Computed values

We ran DFT (PBEsol) on BiHf2Zn2Sb (Imma, No. 74) and found that its D(E) averaged from about 0.4 eV below to about 0.4 eV above EF is 0.411 states/eV per atom, its frequency of the highest optical mode at Γ in the computed cell is 182.8 cm-1 and its energy of mixing ΔE_mix (reference states: ZnHfBi and ZnHfSb, both in space group P4/nmm) is 6.245 meV/atom.
We ran DFT (PBEsol) on W4AlC (I422) and found that its D(E) averaged from about 0.4 eV below to about 0.4 eV above EF is 0.596 states/eV per atom and its frequency of the highest optical mode at Γ in the computed cell is 529.5 cm-1.
When In6Zr3HfMg2 (I4mm, No. 107) is calculated with TM, the D(E) averaged from about 0.4 eV below to about 0.4 eV above EF is 0.554 states/eV per atom.
When VW3 (Fm-3m, No. 225) is calculated with hybrid DFT (HSE06), the D(E) averaged from about 0.4 eV below to about 0.4 eV above EF is 0.342 states/eV per atom.
We ran DFT (r2SCAN) on NiAuO2 (R-3m, No. 166) and found that its D(E) averaged from about 0.4 eV below to about 0.4 eV above EF is 0.451 states/eV per atom, its spin polarization near EF is 68.92 %, its frequency of the highest optical mode at Γ in the computed cell is 601.7 cm-1 and its largest single-site spin moment (m_max) is 1.151 Bohr magnetons.
We ran DFT (PBEsol) on Pt2PdMnO6 (Cmmm, No. 65) (remark: not the ground state) and found that its D(E) averaged from about 0.4 eV below to about 0.4 eV above EF is 0.230 states/eV per atom, its spin polarization near EF is 2.12 %, its arithmetic mean of the Voigt and Reuss shear moduli is 64.35 GPa, its Hill Young's modulus EH is 175.4 GPa, its frequency of the highest optical mode at Γ in the computed cell is 697.9 cm-1 and its largest single-site spin moment (m_max) is 4.171 Bohr magnetons.
When Pd6Au2Mg3Cd (I4mm) is calculated with AM05, the D(E) averaged from about 0.4 eV below to about 0.4 eV above EF is 0.293 states/eV per atom.
We ran DFT (r2SCAN) on ZrHfLa2Ge2 (C2/m, No. 12) and found that its D(E) averaged from about 0.4 eV below to about 0.4 eV above EF is 1.175 states/eV per atom, its frequency of the highest optical mode at Γ in the computed cell is 193.6 cm-1 and its energy of mixing ΔE_mix (reference states: LaZrGe and LaHfGe, both in space group I4/mmm) is 1.050 meV/atom.